First-principles data

Ni3Mn2O7 (Cmc21) by r2SCAN => calculated E_g sampled on the k-grid (possibly larger than the full-zone gap, set to 0 when less than 0.1 eV) 0.00 eV
SrAgSBr (P4/nmm) by LAK => effective mass of electrons 0.37 m0